HSE06 run on Sn1 Ti1 Zr1 (No. 157) finished: mean density of states in a window of roughly ±0.4 eV centred on E_F = 0.513 states/eV per atom
HSE06 run on Zr5GaSn2 (I4/mcm) (remark: doubtful: it includes the strain energy of another functional's geometry) finished: E_f = -0.7 eV atom⁻¹